DFT results

- on Ru(10-11), the step Ru(cyclo-CH2CHCHCHCHCH)(CO)3(a) → Ru(CO)3(a) + cyclo-CH2CHCHCHCHCH(a): RPBE//rev-vdW-DF2 (remark: the barrier may be too low, as DFT didn't follow the whole path; the top lies below the separated reactants or products) reaction barrier measured from the adsorbed reactant -0.01 eV
- the reaction Mo(OH)* → MoO* + H* on Mo(110): rev-vdW-DF2 (remark: this method missed its lab check) reaction barrier measured from the adsorbed reactant 0.67 eV